DFT results

formula, system, method, remark, result
H-covered GaN(000-1), "neutral In atom on Ga's site, H on three top atoms in four, 1.05 nm² cell", RPBE//r2SCAN+rVV10, r2SCAN+rVV10 missed its lab check, "segregation energy from the sixth atomic layer to the second atomic layer, negative if favourable -0.06 eV; segregation energy to the 4th atomic layer from the 6th (negative = energetically favored) -0.05 eV"
clean (10-10) face of GaN, "neutral Ca atom on Ga's site, 1.32 nm² cell", r2SCAN+rVV10, this method missed its lab check, "segregation energy from the sixth atomic layer to the second atomic layer, negative if favourable -0.42 eV; subsurface segregation energy from layer 6 to layer 3, negative if favored -0.60 eV; segregation energy to the 4th atomic layer from the 6th (negative = energetically favored) -0.28 eV"
H-terminated GaN(000-1), "neutral Al atom on Ga's site, H on three top atoms in four, 1.05 nm² cell", r2SCAN+rVV10, this method missed its lab check, "segregation energy from the sixth atomic layer to the second atomic layer, negative if favourable -0.03 eV; segregation energy to the 4th atomic layer from the 6th (negative = energetically favored) 0.00 eV"
2×2 Ga adatom structure of clean GaN(0001), "neutral C atom on N's site, 1.05 nm² cell", HSE06-D3(BJ)//r2SCAN+rVV10, r2SCAN+rVV10 missed its lab check; the polar slab has an unscreened field, "segregation energy from the sixth atomic layer to the second atomic layer, negative if favourable -0.60 eV; segregation energy to the 4th atomic layer from the 6th (negative = energetically favored) -0.32 eV"
clean GaAs(111)B-2×2, "neutral Si atom on Ga's site, 1.66 nm² cell", r2SCAN+rVV10, this method missed its lab check; its electronic state is in doubt, "segregation energy from the sixth atomic layer to the second atomic layer, negative if favourable -0.41 eV"
(111)B-oriented GaAs with a clean 2×2 surface, "neutral In atom on Ga's site, 1.66 nm² cell", ωB97M-V//r2SCAN+rVV10, r2SCAN+rVV10 missed its lab check, "segregation energy from the sixth atomic layer to the second atomic layer, negative if favourable -0.19 eV; segregation energy to the 4th atomic layer from the 6th (negative = energetically favored) -0.08 eV"
H-terminated GaN(000-1), "neutral Mg atom on Ga's site, H on three top atoms in four, 1.05 nm² cell", rev-vdW-DF2//r2SCAN+rVV10, r2SCAN+rVV10 missed its lab check; may include the trapping of the dopant's carrier; the polar slab has an unscreened field, "segregation energy from the sixth atomic layer to the second atomic layer, negative if favourable -0.30 eV; segregation energy to the 4th atomic layer from the 6th (negative = energetically favored) -0.03 eV"
(111)B-oriented GaAs with a clean 2×2 surface, "neutral Zn atom on Ga's site, 1.66 nm² cell", rev-vdW-DF2//r2SCAN+rVV10, r2SCAN+rVV10 missed its lab check; may include the trapping of the dopant's carrier, "segregation energy from the sixth atomic layer to the second atomic layer, negative if favourable 0.37 eV; segregation energy to the 4th atomic layer from the 6th (negative = energetically favored) -0.02 eV"